First-principles data

La2PdAs2 (P63/mmc), +2% biaxial strain in the (0001) plane; r²SCAN; volume 26.0 Å^3/atom